Calculations on La9In3N2 [#164] with DFT-PBEsol yield a resistivity at 300 K of 61.0 μΩ cm.
Calculations on ZnInAsTe [#160] (evaluated at temperature T = 600 K) with r²SCAN+rVV10 yield a frequency below which heat is carried in 100 nm grains (50%) of 46 cm-1 and a frequency below which heat is carried in 100 nm grains (90%) of 99 cm-1.